DFT results

r2SCAN meta-GGA run on N on O's site with added H near the interface of amorphous SiO2 on amorphous InGaZnO4, 6.3 Å into the amorphous InGaZnO4 from interface 2 (remark: one site in one model; the passivant doesn't stay bonded at the defect; this method missed its lab check) finished: O-H bond length (charge state +6) = 0.973 Å, harmonic O-H stretch wavenumber (charge state +6) = 3583 cm-1, anharmonic O-H stretch wavenumber (charge state +6) = 3358 cm-1, harmonic O-D stretch wavenumber (charge state +6) = 2608 cm-1, anharmonic O-D stretch wavenumber (charge state +6) = 2489 cm-1